Calculated properties

cubic TiCo4Ga (space group F-43m) / r²SCAN + SOC / spin magnetisation 0.94 T
cubic TiTaMn2 (space group Fm-3m) / r²SCAN + SOC / spin magnetisation 0.13 T